Al4AsSb3 on GaIn3As4 at +1.6% strain, anion first by GGA-PBEsol -> magnitude of the barrier-layer strain εb 0.641 %
cation-first MgZnSeTe/Ga3InPAs3 interface with Ga3InPAs3 under +2.25% strain by GGA-PBEsol -> magnitude of the barrier-layer strain εb 2.96 %
cation-first AlInAs2/InAs interface with InAs under +0% strain by GGA-PBEsol -> magnitude of the barrier-layer strain εb 3.50 %
cation-first Cd4STe3/GaSb interface with GaSb under +0% strain by GGA-PBEsol -> magnitude of the barrier-layer strain εb 3.34 %
In2PAs on AlSb at −1% strain, anion first by GGA-PBEsol -> magnitude of the barrier-layer strain εb 1.90 %
cation-first InAs/GaInAs2 interface with GaInAs2 under +0% strain by GGA-PBEsol -> magnitude of the barrier-layer strain εb 3.51 %
Si3Ge on silicon strained by +1% in the presence of gallium–antimony pairs by GGA-PBEsol -> magnitude of the barrier-layer strain εb 0.108 %
AlSb on GaSb at −1% strain, cation first by GGA-PBEsol -> magnitude of the barrier-layer strain εb 1.74 %